AgScSeS (R3m) was studied in G₀W₀@r2SCAN, where its theoretical Eg,dir − Eg (G0W0, no excitonic effects) equals 0.74 eV.
Within G₀W₀@r2SCAN, Ba₂NH (R-3m) is found to have a theoretical Eg,dir − Eg (G0W0, no excitonic effects) of 0.27 eV.
Within G₀W₀@r2SCAN, LiHS (Ama2) is found to have a theoretical Eg,dir − Eg (G0W0, no excitonic effects) of 0.00 eV.
Li₄ZrTiO₆ (P2/c) was studied in G₀W₀@r2SCAN, where its theoretical Eg,dir − Eg (G0W0, no excitonic effects) equals 0.00 eV.
H₂SiO₂ (R-3m) was studied in G₀W₀@r2SCAN, where its theoretical Eg,dir − Eg (G0W0, no excitonic effects) equals 0.04 eV.
CaHSBr (P6₃mc) was studied in G₀W₀@r2SCAN, where its theoretical Eg,dir − Eg (G0W0, no excitonic effects) equals 0.00 eV.
Within G₀W₀@r2SCAN, Rb₂SbBrCl₄ (Cm) is found to have a theoretical Eg,dir − Eg (G0W0, no excitonic effects) of 0.26 eV.
Within G₀W₀@r2SCAN, ZrTiN₂Cl₂ (P2₁/m) is found to have a theoretical Eg,dir − Eg (G0W0, no excitonic effects) of 0.00 eV.
Within G₀W₀@r2SCAN, Cs₃Si₅H (P6₃/mmc) is found to have a theoretical Eg,dir − Eg (G0W0, no excitonic effects) of 0.09 eV.
vacancy-ordered double perovskite Cs₂SnCl₆ was studied in G₀W₀@r2SCAN, where its theoretical Eg,dir − Eg (G0W0, no excitonic effects) equals 0.00 eV.
Within G₀W₀@r2SCAN, Cs₂PbO₃ (Cmcm) is found to have a theoretical Eg,dir − Eg (G0W0, no excitonic effects) of 0.06 eV.
KCaBr₃ (Pm-3m) was studied in G₀W₀@r2SCAN, where its theoretical Eg,dir − Eg (G0W0, no excitonic effects) equals 0.32 eV.
monazite-type CaSeO₄ was studied in G₀W₀@r2SCAN, where its theoretical Eg,dir − Eg (G0W0, no excitonic effects) equals 0.00 eV.
AcF₃ (P6₃/mmc) was studied in G₀W₀@r2SCAN, where its theoretical Eg,dir − Eg (G0W0, no excitonic effects) equals 0.00 eV.
Within G₀W₀@r2SCAN, CsTlCl2 (Fm-3m) is found to have a theoretical Eg,dir − Eg (G0W0, no excitonic effects) of 0.33 eV.
alpha-BaB₂O₄ was studied in G₀W₀@r2SCAN, where its theoretical Eg,dir − Eg (G0W0, no excitonic effects) equals 0.10 eV.
NaLaS₂ (R3m) was studied in G₀W₀@r2SCAN, where its theoretical Eg,dir − Eg (G0W0, no excitonic effects) equals 0.32 eV.
Within G₀W₀@r2SCAN, LiLa₂TaO₆ (C2/m) is found to have a theoretical Eg,dir − Eg (G0W0, no excitonic effects) of 0.20 eV.
K2PtCl6-type Rb₂ZrCl₆ was studied in G₀W₀@r2SCAN, where its theoretical Eg,dir − Eg (G0W0, no excitonic effects) equals 0.00 eV.
MgHfF₆ (Fm-3m) was studied in G₀W₀@r2SCAN, where its theoretical Eg,dir − Eg (G0W0, no excitonic effects) equals 0.00 eV.
Within G₀W₀@r2SCAN, RbH₂SBr (Pmma) is found to have a theoretical Eg,dir − Eg (G0W0, no excitonic effects) of 0.00 eV.
KPO₃ (P2₁2₁2₁) was studied in G₀W₀@r2SCAN, where its theoretical Eg,dir − Eg (G0W0, no excitonic effects) equals 0.03 eV.
Cs₂CaH₄ (I4/mmm) was studied in G₀W₀@r2SCAN, where its theoretical Eg,dir − Eg (G0W0, no excitonic effects) equals 0.03 eV.
Within G₀W₀@r2SCAN, LiLa2HO3 (Immm) is found to have a theoretical Eg,dir − Eg (G0W0, no excitonic effects) of 0.76 eV.